tungsten hydride (WH) [P-3m1], Ta_W, 1 in 18; AM05 (remark: doubtful: it includes the strain energy of another functional's geometry); substitution energy: -0.20 eV
MoVSe2Te2 [P3m1], Ga substituting for Mo, 1 in 4; MACE-MPA-0 (machine-learned potential) (remark: doubtful: it includes the strain energy of another functional's geometry); substitution energy: 2.06 eV
BaSbGaS4 [P21/m], Ge_Ga, 1 in 4; PBEsol; substitution energy: 1.52 eV
molybdenum aluminum carbide (Mo3Al2C) [P4132], Mn_Mo, 1 in 12; OFR2 (remark: doubtful: it includes the strain energy of another functional's geometry); substitution energy: -0.12 eV
titanium tantalum niobium carbide (TiTa2NbC4) [P4mm], Mo_Ta (site 1 of 2), 1 in 8; AM05 (remark: doubtful: it includes the strain energy of another functional's geometry); substitution energy: 1.38 eV
CsLi2BaBr5 [P4/mmm], Se substituting for Br (6-fold site), 1 in 20; LDA (remark: doubtful: it includes the strain energy of another functional's geometry); substitution energy: 3.29 eV
bcc Fe [Im-3m], Si substituting for Fe, 1 in 32; r2SCAN+rVV10; substitution energy: -1.19 eV
CaNiCN [P4/nmm], O_N, 1 in 8; SCAN (remark: doubtful: it includes the strain energy of another functional's geometry); substitution energy: -2.07 eV
calcium cobalt phosphide (CaCo4P2) [P42/mnm], Y_Ca, 1 in 4; LDA (remark: doubtful: it includes the strain energy of another functional's geometry); substitution energy: -1.01 eV
Cd7Se3Te4 [P1], Br_Te (site 2 of 4), 1 in 8; PBEsol; substitution energy: 0.20 eV
ZnGeO3 [Pnma], Cu substituting for Ge, 1 in 8; vdW-DF-cx (remark: doubtful: it includes the strain energy of another functional's geometry); substitution energy: 4.69 eV
rubidium iodide (RbI3) [Pnma], Na_Rb, 1 in 8; optB88-vdW (remark: doubtful: it includes the strain energy of another functional's geometry); substitution energy: 1.14 eV